{"compound": "SrMgAuAg intermetallic", "space_group": "R3m", "system": "(11-20) face, slab thickness = 9.4 Å", "method": "r2SCAN+SOC", "remark": "doubtful: it includes the strain energy of another functional's geometry", "surface energy [J/m2]": 0.79}
{"compound": "Sc5Ag4Zn intermetallic", "space_group": "P4/mmm", "system": "(101) face, slab thickness = 13.2 Å", "method": "SOGGA", "remark": "doubtful: it includes the strain energy of another functional's geometry", "surface energy [J/m2]": 1.64}
{"compound": "BaLaAgS3 (barium lanthanum silver sulfide)", "space_group": "P21/m", "system": "(010) face, slab thickness = 8.5 Å", "method": "HSE06", "surface energy [J/m2]": 0.71}
{"compound": "HfVGe (hafnium vanadium germanide)", "space_group": "P4/nmm", "system": "(001) face, slab thickness = 7.2 Å", "method": "r2SCAN", "surface energy [J/m2]": 2.39}
{"compound": "ZrNb2C2 (zirconium niobium carbide)", "space_group": "Immm", "system": "(100) face, slab thickness = 8.1 Å", "method": "HSE06", "remark": "doubtful: it includes the strain energy of another functional's geometry", "surface energy [J/m2]": 3.40}
{"compound": "La3GaO", "space_group": "P4/mmm", "system": "(110) surface, 8.0 Å film", "method": "MACE-MPA-0 (machine-learned potential)", "surface energy [J/m2]": 0.68}
{"compound": "HfPtGe (hafnium platinum germanide)", "space_group": "Pnma", "system": "(001) face, slab thickness = 7.6 Å", "method": "PET-OMAD-S (machine-learned potential)", "surface energy [J/m2]": 2.02}
{"compound": "ZrNb3C3 (zirconium niobium carbide)", "space_group": "R3m", "system": "(11-20) face, slab thickness = 7.9 Å", "method": "PBEsol", "surface energy [J/m2]": 3.13}
{"compound": "CrAl12 intermetallic", "space_group": "Im-3", "system": "(001) face, slab thickness = 3.7 Å", "method": "PBEsol", "surface energy [J/m2]": 1.33}
{"compound": "GaAl4N5", "space_group": "I-4", "system": "(100) surface, 13.9 Å film", "method": "rev-vdW-DF2", "remark": "doubtful: it includes the strain energy of another functional's geometry", "surface energy [J/m2]": 4.24}
{"compound": "Au3InSbBi(010) surface", "space_group": "P21/m", "system": "slab thickness = 4.1 Å", "method": "GAM", "remark": "doubtful: it includes the strain energy of another functional's geometry", "surface energy [J/m2]": 0.10}
{"compound": "TaV2Fe3 intermetallic", "space_group": "P4/mmm", "system": "(101) face, slab thickness = 10.7 Å", "method": "r2SCAN", "surface energy [J/m2]": 3.20}
{"compound": "Ag8Sb (silver antimonide)", "space_group": "I4/mmm", "system": "(100) face, slab thickness = 17.4 Å", "method": "r2SCAN", "surface energy [J/m2]": 0.95}
{"compound": "Cr2Rh5", "space_group": "C2/c", "system": "(001) surface, 10.1 Å film", "method": "PBEsol", "surface energy [J/m2]": 2.96}
{"compound": "ScZr5Zn4 intermetallic", "space_group": "P4/mmm", "system": "(110) face, slab thickness = 4.6 Å", "method": "HSE06", "remark": "doubtful: it includes the strain energy of another functional's geometry", "surface energy [J/m2]": 1.69}
{"compound": "Y2NiZn intermetallic", "space_group": "P4/mmm", "system": "(110) face, slab thickness = 9.7 Å", "method": "r2SCAN", "surface energy [J/m2]": 1.15}